Computed values

At the r²SCAN level, a free-standing 1.7 nm thick (010) film of HfSi2 [Cmcm] (11 atomic layers, both faces Si-terminated and cut 2.10 Å above the next Hf layer) shows a density of states at the Fermi level of 0.340 states/(eV atom).

According to GGA-PBEsol, the band of the bend of OH bonded to Si (mixed with the Si-O stretch of OH bonded to Si; motion of the slab's own bonds; 5 modes per cell) at the reacting site after the step O-SiMe3* + Al2Me6 → O-Al2Me5* + SiMe4 (earlier: SiMe3(NMe2) binds at O-H and loses NMe2 as HNMe2) on Q³ α-cristobalite SiO2(101) surface (4.9 SiOH nm⁻²) (A_cell = 1.6 nm²) (remark: such values missed their lab check in r2SCAN+rVV10; the product may have lower forms) has a harmonic wavenumber (intensity-weighted mean) of 872 cm-1.

According to GGA-PBEsol, NbOI2-type monolayer NbOI2 (+4% strain on the halogen-bridged axis, other lattice vector held, relaxed from a polar initial guess) (remark: not checked against measurements; it has no polar well) has a valence band maximum relative to the vacuum above of -5.184 eV and a conduction band minimum relative to the vacuum above of -4.656 eV.

According to r²SCAN, Ni interstitial in hydrogenated amorphous silicon carbonitride (a-SiCN:H, 39 at.% H) (q = 0, mean over supercells) (remark: not checked against measurements; the glass is a bond-switching model) has a barrier to migrate 10 Å from its lowest site of 1.82 eV.

At the r²SCAN level, an O vacancy holding two H (charge +2) in amorphous In-Ga-Zn oxide (In:Ga:Zn = 2:1:3) (remark: not checked against measurements; a learned potential made the glass; without the cell's charged background, about 0.2 eV higher per unit of positive charge; with the core hole its sign may differ; some sites include a lasting rearrangement of the glass) shows an initial-state O 1s binding-energy shift (averaged over the O other than a hydroxyl's within 4 Å of the defect, relative to the same atoms without it, mean over 7 sites) of 0.20 eV, an initial-state O 1s binding-energy shift (averaged over the O other than a hydroxyl's within 4 Å of the defect, relative to the same atoms without it, lowest of 7 sites) of 0.12 eV and an initial-state O 1s binding-energy shift (averaged over the O other than a hydroxyl's within 4 Å of the defect, relative to the same atoms without it, highest of 7 sites) of 0.29 eV.

At the PW6B95-D3(BJ)//ωB97X-D3(BJ) level, the product complex of the gas-phase ligand exchange Al(CH3)F2 + Al(CH3)3 → Al(CH3)2F + Al(CH3)2F (singlet state) (remark: not checked against measurements) shows an enthalpy at 298 K relative to the separated reactants of -198.6 kJ/mol.

According to r²SCAN+rVV10//rev-vdW-DF2, the reaction Si2H6* → 2 SiH3* on Ir(111) precovered with 2.5 Me-amd per nm² (1.61 nm² cell, Me-amd: N,N'-dimethylacetamidinate) (remark: the same calculation in rev-vdW-DF2 missed its lab check on clean surfaces' barriers; it may split as it lands; the path may rise further; only an estimate, as no saddle converged) has an activation barrier from the adsorbed reactant of 0.46 eV.

According to HISS, substitutional Cl at the O site in low-density amorphous InGaZnO4 (ρ = 4.75 g/cm³) (remark: a learned potential made the glass; not checked against measurements; the sites that gave a value needn't be typical) has a standard deviation over sites of the reaction energy of filling the O vacancy (from ½Cl2, charge 0 when empty and +1 when filled, Fermi level at the conduction band minimum) of 0.45 eV.